Within OFR2, the (100) monoclinic SrRh2As2 surface (P21/c) (8.4 Å slab) is found to have a work function of 3.93 eV.

Within r²SCAN+D3(BJ)-ATM, the (110) tetragonal Rh5InAl4 surface (P4/mmm) (8.4 Å slab) is found to have a work function of 4.69 eV.

Within DFT-r2SCAN, the (110) tetragonal ErAu4 surface (I4/m) (9.4 Å slab) is found to have a work function of 4.81 eV.

the (311) Cu3Au-type MnNi3 surface (6.3 Å slab) was studied in HISS, where its work function equals 3.93 eV.

Within r²SCAN+SOC, the (001) orthorhombic TaV2Si6 surface (C222) (19.2 Å slab) is found to have a work function of 4.31 eV.

Within DFT-r2SCAN, the (100) tetragonal NbZnGa surface (P4/nmm) (5.5 Å slab) is found to have a work function of 4.51 eV.

the (100) tetragonal NpPd2Ge2 surface (I4/mmm) (8.2 Å slab) was studied in DFT (LDA), where its work function equals 4.29 eV.

The (11-20) surface of Hf2ZrNbN4 (P-6m2) (4.6 Å film) was studied in r²SCAN+SOC, where its work function equals 3.87 eV.